According to DFT-r2SCAN, NiPS3 (nickel thiophosphate) in C2/m, no. 12 has a mass density of 3.17 g/cm³, an E_compound − E_competing phases of -67 meV atom⁻¹ and a crystal binding energy relative to isolated atoms of 3.80 eV/atom. According to r2SCAN+D4, BiTeF in R-3m, no. 166 has a mass density of 7.34 g/cm³ and an E_compound − E_competing phases of 75 meV atom⁻¹. According to DFT-PBE, YMg3 intermetallic in R-3m, no. 166 has a mass density of 2.65 g/cm³, a crystal binding energy relative to isolated atoms of 2.25 eV/atom and a total DOS at the Fermi energy of 0.91 per eV per atom. According to DFT-r2SCAN, ReO3-type aluminum trifluoride has a mass density of 3.00 g/cm³ and a crystal binding energy relative to isolated atoms of 5.42 eV/atom. In the lab, AlF3 (R-3c) shows a cohesive energy of 2067.5 kJ/mol (298 K, enthalpy of atomisation at 298.15 K). In the lab, AlF3 (trigonal, R-3c) shows a density of 3.1 g/cm³. At the DFT-r2SCAN level, the yttrium platinum arsenide YPtAs in P6_3/mmc, no. 194 (spin polarisation off) shows a mass density of 9.84 g/cm³, a crystal binding energy relative to isolated atoms of 5.60 eV/atom and a total DOS at the Fermi energy of 0.23 per eV per atom. According to r2SCAN+U, the calcium cobalt oxide Ca3Co2O6 in Cc, no. 9 has a mass density of 4.00 g/cm³. According to r2SCAN+U, Co4Mg2GeO8 in I4/mmm, no. 139 has a mass density of 5.33 g/cm³ and an E_compound − E_competing phases of 5 meV atom⁻¹. At the DFT-PBE level, the hafnium iridium germanide Hf2IrGe in P2_1/m, no. 11 shows a mass density of 13.44 g/cm³, a crystal binding energy relative to isolated atoms of 6.65 eV/atom and a total DOS at the Fermi energy of 0.65 per eV per atom. According to DFT-PBE, Mg4PdPt intermetallic in I4/mcm, no. 140 has a mass density of 5.62 g/cm³, a crystal binding energy relative to isolated atoms of 3.12 eV/atom and a total DOS at the Fermi energy of 0.34 per eV per atom. According to DFT-r2SCAN, CaZnAl intermetallic in P-6m2, no. 187 has a mass density of 3.35 g/cm³, an E_compound − E_competing phases of 30 meV atom⁻¹, a crystal binding energy relative to isolated atoms of 2.69 eV/atom and a total DOS at the Fermi energy of 0.37 per eV per atom. According to DFT-r2SCAN, the barium tin antimonide BaSn2Sb2 in R-3m, no. 166 has a mass density of 5.90 g/cm³, an E_compound − E_competing phases of 8 meV atom⁻¹, a crystal binding energy relative to isolated atoms of 3.24 eV/atom and a total DOS at the Fermi energy of 0.008 per eV per atom. At the DFT-r2SCAN level, CsGaS2-mC16 in C2/c shows a mass density of 3.51 g/cm³ and a crystal binding energy relative to isolated atoms of 3.61 eV/atom. According to DFT-r2SCAN, LiPtSn4 intermetallic in I4/mcm, no. 140 has a mass density of 8.52 g/cm³, a crystal binding energy relative to isolated atoms of 3.66 eV/atom and a total DOS at the Fermi energy of 0.33 per eV per atom. According to r2SCAN+rVV10, plumboselite (Pb3O5Se) has a mass density of 8.08 g/cm³, an E_compound − E_competing phases of -19 meV atom⁻¹ and a crystal binding energy relative to isolated atoms of 4.15 eV/atom. When it is measured, the density is 7.98 g/cm³ (orthorhombic, single crystal, calculated from X-ray cell). At the r2SCAN+rVV10 level, the silver vanadium sulfide Ag3VS4 in P4_2/n, no. 86 shows a mass density of 4.66 g/cm³, an E_compound − E_competing phases of 62 meV atom⁻¹ and a crystal binding energy relative to isolated atoms of 3.75 eV/atom. According to DFT-PBE, the praseodymium rhodium germanide PrRh2Ge2 in I4/mmm, no. 139 has a mass density of 8.78 g/cm³, an E_compound − E_competing phases of -65 meV atom⁻¹ and a total DOS at the Fermi energy of 0.60 per eV per atom.